First-principles data

gaseous CH3CHCHCCH by PBE0-D3(BJ) → shortest C-H bond length 1.060 Å, maximum C-H bond length 1.09 Å, d_min(C-C) 1.200 Å, largest C-C bond distance 1.48 Å
Ga-Zn-O in the amorphous phase (Ga:Zn at. ratio 2:1), O atom (bonded to 2 Ga and 1 Zn at 1.81 to 2.00 Å), defect-free, quenched sample 1 by r2SCAN (remark: such values missed their lab check; a learned potential made the glass) → ¹⁷O C_Q 5.20 MHz, EFG tensor asymmetry 0.69
GaMe adsorbed on hydroxylated α-Al2O3(0001), with 15.3 bridging OH per nm², coverage 0.73 per nm², intact by rev-vdW-DF2//r²SCAN+rVV10 (remark: not checked against measurements) → binding energy to the surface (negative if bound) -0.77 eV
isolated neutral Mn–Ru atom pair, lowest electronic state found, relative to the separate atoms by scalar-relativistic MP2 (remark: not checked against measurements) → V(r = 2 Å) -0.429 eV
EI fragmentation pathway MoS + e⁻ → Mo⁺ + S + 2e⁻ (gas phase) by B2GP-PLYP-D3(BJ)//ωB97X-D3(BJ) (remark: not checked against measurements) → 0 K thermochemical threshold energy 10.74 eV
densified amorphous SiO2 network, reaction Si-O + H2O → Si-OH + H-O of one molecule with one Si-O bond, at one 1.61 Å bond picked as typical, with the attacked Si bonded to 4 O, and the leaving O to 2 Si at an angle of 143° to the bond by PBE0-D3(BJ) on r²SCAN+rVV10 geometries (remark: the glass is a bond-switching model) → theoretical HOMO–LUMO gap at Γ of the initial molecule-free cell 8.19 eV, theoretical supercell band gap at Γ with the unreacted molecule nearby 7.86 eV, theoretical E_g (Γ point, TS) 7.92 eV, theoretical supercell band gap at Γ in the product state 8.13 eV
amorphous InGaZnO4 (cooled at 270 K/ps), O atom (bonded to 2 Ga and 2 Zn; 3.63 Å from the defect) at interstitial H (charge -1; as a hydroxyl; nearest metals Zn at 2.4 Å, Zn at 2.5 Å, In at 2.7 Å, In at 2.8 Å and Ga at 3.2 Å) by r2SCAN (remark: such values missed their lab check; a learned potential made the glass; metals trap two of the electrons, and in HSE06 such forms are almost never as stable as charge +1) → ¹⁷O C_Q -3.04 MHz, EFG tensor asymmetry 0.43
a free-standing (111) film of 5 cation layers cut from monoclinic (P21/c) Hf0.5Zr0.5O2, Hf and Zr in alternate planes, with 2 × (O replaced by 2 F) on each face per 49 Å² cell by PBEsol on r²SCAN+rVV10 geometries (remark: not checked against measurements) → surface formation energy (mean of both faces, relative to the crystal and free HF and H2O at 0 K) 0.06 J m⁻², formation energy relative to bulk monoclinic P21/c and gas-phase HF and H2O at 0 K 17.9 meV per cation, ΔE_rxn per O exchanged for 2 F (clean-slab reference, HF consumed, H2O formed, negative if favored) -1.958 eV, absolute value of the vacuum-level discontinuity across the film 0.05 eV